Formula & Symmetry & System & Functional & Surface energy per unit area [J/m^2] \\
\hline
(010)-oriented monoclinic CrCu₂Na₂Te₄ surface & C2/m, #12 & 4.0 Å thick & DFT-PBEsol & 0.34 \\
(10-10)-oriented trigonal C₃HfZr₂ surface & P-3m1, #164 & 14.2 Å thick & MACE-MPA-0 (machine-learned potential) & 3.43 \\